Compound & Case & Functional & Remark & Result \\
\hline
As-site-doped InAs (F-43m) with 6.6×10²⁰ Si atoms per cm³ (3.7% of that sublattice) & periodically arranged neutral impurities, cell dimensions from r2SCAN+rVV10 for the undoped crystal, no spin-orbit interaction & r2SCAN meta-GGA & not checked against measurements & ΔEV on doping (host-core aligned) 0.116 eV; band-unfolding weight of the VBM state 92 %; Si-projected weight of the valence-band edge 5.5 %; ΔEC on doping (host-core aligned) 0.105 eV; spectral weight retained by the conduction band edge 98 %; atom-projected weight of Si at the conduction band edge EC 1.1 % \\
conversion of adsorbed Al(CH3)2 and adsorbed TaBr5 into adsorbed Al(CH3)2Br and adsorbed TaBr4 on Al-terminated Al3Ta(110) & - & rev-vdW-DF2 & - & TS Ta···Br distance (bond cleavage) 3.09 angstrom; transition-state Al–Br distance for the bond being formed 3.04 angstrom; TS imaginary mode frequency with a frozen slab (absolute value) 21 cm-1; q_ads(TS), net Bader charge -1.97 e; E_ZPE(TS) − E_ZPE(IS) 0.00 eV \\